Computed values

When ordered Si0.5Sn0.5 (Fm-3m) is calculated with revTPSS, the density of states within about 0.2 eV of the Fermi level is 0.536 states/eV per atom.
When Co2CuAl2 (R-3m) is calculated with PET-OMat-S (machine-learned potential), the formation energy is 0.02 eV per atom.
We ran DFT-LDA on Sn3MgO4 (P4mm) and found that its volume is 16.6 Å³ per atom.
When ZnO (P63mc) is calculated with HSE06@PBE, the calculated smallest direct gap is 2.361 eV. Measurements on ZnO (hexagonal, P63mc) find a band gap of 3.3 eV.